| Crystal | Case | Method | Remark | Base-10 logarithm of the unimolecular rate constant from the adsorbed state in s⁻¹ at 250 °C |
|---|---|---|---|---|
| a-SiO2 slab with 4.1 surface OH per nm² | reaction O-[C6H15Si]* + HfCp(NMe2)3 → O-Hf(C5H5)(NMe2)2* + [C6H15Si]NMe2 (HfCp(NMe2)3 = (cyclopentadienyl)tris(dimethylamido)hafnium) at a full inhibitor layer of butyl(dimethylamino)dimethylsilane (bound by SiMe2(nBu)(NMe2) + H* → SiC6H15* + C2H7N; 2.1 per nm²), 1.45 nm² cell, gas at 10 Pa | transition-state theory on HSE06-D3(BJ)//r2SCAN+rVV10 | not checked against measurements; a higher saddle may lie on the way; from a constrained structure, not a true saddle; one patch of a glass that a learned potential made; the slab has a lower form; with estimated vibrations | -19.7 |